At the RPBE//r2SCAN+rVV10 level, the etch step (*O)3Si(OH) + H2O(g) + NH3(g) → (*O)2Si(OH)2 + *OH + NH3(g) (H2O breaking the Si-O back bond, with NH3 as the proton's relay) on α-cristobalite SiO2(101) slab terminated by 4.9 single Si–OH groups per nm² of surface (periodic slab with a lateral area of 1.63 nm²) (remark: not checked against measurements) shows a pre-reaction coadsorption energy of the two molecules (negative values indicate binding) of -0.58 eV, a ΔE (separated reactants → separated products) of 0.92 eV, a reaction energy ΔE at the most favourable site found (isolated reactants to isolated products) of 0.32 eV and a reaction energy before product desorption (relative to isolated reactants) of 0.67 eV.